First-principles data

According to HSE06 + SOC, Zn0.375Cd0.625Se/Zn0.5625Cd0.4375S0.625Se0.375 on InP(001) has an electron barrier from the first layer into the second of 0.239 eV, a hole barrier from the first layer into the second of 0.196 eV, a calculated first layer's gap of 1.62 eV and a calculated second layer's gap of 2.05 eV.

At the a dielectric-dependent hybrid + SOC level, the BiScO3/BiYO3 heterojunction, coherently strained to (001)-oriented LaInO3 (remark: this method failed a lab check: barrier for electrons) shows an electron barrier from the first layer into the second of 0.519 eV.

At the HSE06 + SOC level, the Ge/Sn0.09375Si0.90625 heterojunction, coherently strained to (110)-oriented Ge shows an electron barrier from the first layer into the second of -0.357 eV, a hole barrier from the first layer into the second of 0.432 eV, a calculated first layer's gap of 0.716 eV and a calculated second layer's gap of 0.791 eV.

At the a dielectric-dependent hybrid + SOC level, the β-Al0.25In0.5Ga1.25O3/β-Al0.5In0.25Ga1.25O3 heterojunction, coherently strained to (010)-oriented β-Al0.5In0.25Ga1.25O3 shows an electron barrier from the first layer into the second of 0.507 eV, a calculated first layer's gap of 4.58 eV and a calculated second layer's gap of 5.13 eV.